m-HfO2, C_O–Nb_Hf, charge +2, spin 1/2, on the O site with 3 Hf at a mean 2.08 Å, about C1 symmetry / HSE06 / spin population summed over all C atoms: 0.64 electrons / spin population summed over all Hf atoms: 0.03 electrons / spin population summed over all Nb atoms: 0.08 electrons / spin population summed over all O atoms: 0.25 electrons
3C-SiC (F-43m), Rh_Si, 3C polytype, charge -1, spin 1, about Cs symmetry / r²SCAN on HSE06 geometries (remark: the ground state is unsure) / spin population summed over all C atoms: 0.78 electrons / spin population summed over all Rh atoms: 0.46 electrons / spin population summed over all Si atoms: 0.76 electrons
baddeleyite (ZrO2), C_O–La_Zr, charge 0, spin 1/2, on the O site with 4 Zr at a mean 2.21 Å, about C1 symmetry / PBEsol on HSE06 geometries / spin population summed over all C atoms: 0.53 electrons / spin population summed over all La atoms: 0.03 electrons / spin population summed over all O atoms: 0.34 electrons / spin population summed over all Zr atoms: 0.10 electrons
C (Fd-3m), Ni on C's site, charge -2, spin 1, about C3v symmetry / r²SCAN on HSE06 geometries / spin population summed over all C atoms: 0.94 electrons / spin population summed over all Ni atoms: 1.06 electrons
β-Ga2O3, C_O–Zn_Ga, charge 0, spin 1/2, on the Ga site with 4 O at a mean 1.84 Å and the O site with 3 Ga at a mean 1.87 Å, about C1 symmetry / HSE06 / spin population summed over all C atoms: 0.65 electrons / spin population summed over all Ga atoms: 0.04 electrons / spin population summed over all O atoms: 0.20 electrons / spin population summed over all Zn atoms: 0.10 electrons